DFT results

We ran PBEsol on O4 Ti1 W1 [Imm2] ((001) in-plane biaxial strain of +1.2%) and found that its lattice constant a is 4.045 Å, its lattice constant b is 6.624 Å, its lattice constant c is 7.182 Å, its density is 5.104 g/cm³, its mean distance to the nearest neighbour is 1.870 Å and its shortest distance from W to its first shell of neighbours is 1.831 Å. We ran PBE on trigonal tellurium and found that its lattice constant a is 4.510 Å, its lattice constant c is 5.960 Å, its density is 6.054 g/cm³ and its mean distance to the nearest neighbour is 2.893 Å. In the lab, it shows a = 4.46 Å (trigonal) and a density of 6.25 g/cm³ (hexagonal chains, 298 K). We ran PBE on ordered Zr0.5Ti0.5Si2 [Amm2] (-0.5% axial strain in the [010] direction) and found that its lattice constant a is 3.630 Å, its lattice constant b is 3.606 Å, its lattice constant c is 14.26 Å, its density is 4.473 g/cm³, its mean distance to the nearest neighbour is 2.541 Å and its shortest distance from Ti to its first shell of neighbours is 2.617 Å. We ran PBEsol on Al2 As5 Ga4 P1 [Cm] ((100) in-plane biaxial strain of -1.5%) and found that its lattice constant a is 20.78 Å, its lattice constant b is 3.927 Å, its lattice constant c is 6.790 Å, its density is 4.682 g/cm³, its mean distance to the nearest neighbour is 2.404 Å and its shortest distance from Al to its first shell of neighbours is 2.364 Å. We ran PBEsol on ordered Ga0.5Al0.5P0.5Sb0.5 [Pmm2] ((010) in-plane biaxial strain of +2%) and found that its lattice constant a is 4.170 Å, its lattice constant b is 4.051 Å, its lattice constant c is 5.918 Å, its density is 4.143 g/cm³, its mean distance to the nearest neighbour is 2.481 Å and its shortest distance from Sb to its first shell of neighbours is 2.610 Å. When Au3 Hf1 Ni1 [Pnma] is calculated with PBE, the lattice constant a is 4.988 Å, the lattice constant b is 4.760 Å and the lattice constant c is 14.15 Å. When Cl1 Cs1 I2 Sn1 [P4/mmm] (under an applied pressure of 4 GPa) is calculated with PBE, the lattice constant a is 5.973 Å, the lattice constant c is 5.309 Å, the density is 4.742 g/cm³ and the mean distance to the nearest neighbour is 3.055 Å. We ran PBE on TaSiCSn [Pmm2] (at 10 GPa) and found that its lattice constant a is 2.930 Å, its lattice constant b is 2.975 Å, its lattice constant c is 7.281 Å, its density is 8.891 g/cm³, its mean distance to the nearest neighbour is 2.113 Å and its shortest distance from Ta to its first shell of neighbours is 2.649 Å.